Simulation summary

We ran B3LYP-D4/C-PCM on the first transition state in the aqueous cleavage of the Si-B bond of SiF3-BH3⁻ (a cluster model of boron-doped silicon) by HF2⁻ (3 further explicit waters, etchant at 1 mol/L, associative path; at this point: Si-F forms and H transfer) (remark: continuum solvation is poor at so high a charge) and found that its Si(central)–B(leaving) bond length is 1.984 Å, its unsigned wavenumber of the imaginary mode is 136 cm-1, its r(Si–F, forming) is 2.140 Å and its angle between the forming bond and the leaving-group bond is 89 deg.
We ran B3LYP-D4/C-PCM on the intermediate in the aqueous cleavage of the Si-B bond of SiH2(OH)-BH3⁻ (a cluster model of boron-doped silicon) by HF2⁻ with NH4⁺ (3 further explicit waters, etchant at 1 mol/L, its parts already together, direct path with no adduct; at this point: with the bond whole) and found that its Si(central)–B(leaving) bond length is 2.259 Å.
When the first intermediate in the aqueous cleavage of the Si-B bond of SiF3-BH3⁻ (a cluster model of boron-doped silicon) by OH⁻ (3 further explicit waters, etchant at 1 mol/L, associative path; at this point: adduct) is calculated with B3LYP-D4/C-PCM (remark: continuum solvation is poor at so high a charge), the Si(central)–B(leaving) bond length is 2.004 Å, the silicon–oxygen distance in the new bond is 1.718 Å and the angle of the new bond relative to the bond to the leaving group is 127 deg.